Calculated properties

With r2SCAN+rVV10, we obtain for the ligand transfer F* + AlCl3 → Cl* + AlFCl2, which hands Cl to a top Ga atom (originally bonded to 5 F) on fivefold site on the (01-12) surface of GaF3 (2.01 nm² supercell) (remark: the ligand ends on another atom) a Cl-Ga distance after reaction between the atoms meant to be bonded of 3.88 Å.